Simulation summary

crystal, space group, system, functional, remark, γ_surf [J/m²]
(211)-oriented MnTa surface, #221, NM calculation, r2SCAN meta-GGA, -, 3.59
(10-17)-oriented CdK4P2 surface, #166, -, r2SCAN meta-GGA, perhaps lowered by a distortion, 0.28